r2SCAN meta-GGA run on rock-salt TbSe (space group Fm-3m) (remark: 4f levels left out) finished: theoretical energy gap = 0.00 eV